formula  symmetry  functional  remark  alloy formation enthalpy from the Immm parent compounds Ti$_{3}$Ni$_{4}$Ge$_{2}$Si$_{2}$ and Ti$_{3}$Ni$_{4}$Ge$_{2}$Sn$_{2}$ [meV per atom]
Ti$_{3}$Ni$_{4}$Ge$_{2}$SnSi  Imm2  SevenNet-l3i5 (machine-learned potential)  doubtful: the cell and its end members may not have kept one structure  -5.412